Computed values

r²SCAN run on Ag₂H₅Na₃ [C2/m, #12] finished: calculated density = 2.880 g/cm³, average nearest-neighbor distance ⟨dNN⟩ = 1.997 angstrom, b lattice parameter = 3.200 angstrom, cell angle beta (conventional cell) = 103.8 deg, average of the 7 shortest interatomic distances from the Ag site = 2.375 angstrom
r²SCAN run on Ag₃InSr₂ [Cm, #8] finished: calculated density = 6.384 g/cm³, average nearest-neighbor distance ⟨dNN⟩ = 3.001 angstrom, cell parameter a = 11.15 angstrom, b lattice parameter = 4.919 angstrom, unit-cell edge length c = 7.874 angstrom, cell angle beta (conventional cell) = 132.3 deg
r²SCAN run on Mg₂N₃Ta [Cmc2₁, #36] finished: calculated density = 5.705 g/cm³, average nearest-neighbor distance ⟨dNN⟩ = 1.974 angstrom, cell parameter a = 10.12 angstrom, b lattice parameter = 5.941 angstrom, unit-cell edge length c = 5.257 angstrom, shortest Ta nearest-neighbor distance = 1.903 angstrom
r2SCAN+D3(BJ) run on ZnSe [P6222] finished: calculated density = 5.923 g/cm³, average nearest-neighbor distance ⟨dNN⟩ = 2.479 angstrom, cell parameter a = 3.938 angstrom, unit-cell edge length c = 9.041 angstrom, average of the 2 shortest interatomic distances from the Zn site = 2.479 angstrom; vs experiment: ZnSe (F-43m): density 5.26 g/cm³ (theoretical density)
r²SCAN run on ordered Ge₁.₅Sn₁.₅C [Pmm2, #25] finished: calculated density = 6.173 g/cm³, average nearest-neighbor distance ⟨dNN⟩ = 2.310 angstrom, cell parameter a = 3.247 angstrom, b lattice parameter = 3.369 angstrom, unit-cell edge length c = 14.71 angstrom, average distance from the Sn site to its first coordination shell = 2.865 angstrom
GGA-PBEsol run on germanium(IV) selenide [Pbcn, #60] finished: calculated density = 5.623 g/cm³, average nearest-neighbor distance ⟨dNN⟩ = 2.523 angstrom, cell parameter a = 5.693 angstrom, b lattice parameter = 6.676 angstrom, unit-cell edge length c = 7.165 angstrom, average of the 3 shortest interatomic distances from the Se site = 2.642 angstrom; vs experiment: GeSe2 (orthorhombic): density 4.345 g/cm³
r²SCAN run on O₂Sb₂Se [I4/mmm, #139] finished: calculated density = 6.981 g/cm³, average nearest-neighbor distance ⟨dNN⟩ = 2.435 angstrom, cell parameter a = 3.777 angstrom, unit-cell edge length c = 11.82 angstrom, average of the 4 shortest interatomic distances from the Sb site = 2.247 angstrom
GGA-PBEsol run on Gd₅O₁₂ScTe [P1, #1] finished: calculated density = 7.428 g/cm³, average nearest-neighbor distance ⟨dNN⟩ = 2.078 angstrom, cell parameter a = 6.369 angstrom, b lattice parameter = 6.481 angstrom, unit-cell edge length c = 6.485 angstrom, mean nearest-neighbour (NN) distance of gadolinium for a coordination number of 7 = 2.359 angstrom